According to HSEsol, a slab model of the (110) surface of Nb4Mo (≈10-Å-thick layer, film plane {310} in the underlying cubic frame) has a density of states within about 0.2 eV of the Fermi level of 0.778 states/eV per atom.
At the MGGAC level, the (100) surface of HfTa2Nb2C5 (C2/m) (10.6 Å film) shows a density of states within about 0.2 eV of the Fermi level of 0.342 states/eV per atom.
At the GGA-PBEsol level, a (1 0 1) slab of MgRu2Al3 (P4/mmm) (11.7 Å thick layer) shows a density of states within about 0.2 eV of the Fermi level of 0.499 states/eV per atom.
According to DFT-LDA, a (10-10) slab of LaAgAl4Ge2 (R-3m) (3.7 Å thick layer) has a density of states within about 0.2 eV of the Fermi level of 0.648 states/eV per atom.
At the GGA-PBEsol level, L12 PtNi3 (Pm-3m) shows a density of states within about 0.2 eV of the Fermi level of 1.631 states/eV per atom, a mean Fermi velocity of 2.540 10⁵ m/s, a spin polarisation near the Fermi level of -61.28 %, a largest spin moment on one atom of 0.680 μB, a magnetocrystalline anisotropy (positive for an easy axis) of 0.000 meV/atom and a magnetocrystalline anisotropy per volume (positive for an easy axis) of 0.000 MJ/m³.
At the GGA-PBEsol level, a (1 0 0) slab of La2Rh2Au (P4/mbm) (3.7 Å thick layer) shows a density of states within about 0.2 eV of the Fermi level of 0.662 states/eV per atom.
According to GGA-PBEsol, a (11-20) slab of LaRh2CoGa4 (R-3m) (6.2 Å thick layer) has a density of states within about 0.2 eV of the Fermi level of 0.691 states/eV per atom.
According to optB88-vdW, a slab model of the (101) surface of Mg2HfZn3 (~12 Å slab cut parallel to {310} of the cubic parent structure, with Ca occupying the outermost Mg sites) has a density of states within about 0.2 eV of the Fermi level of 0.565 states/eV per atom.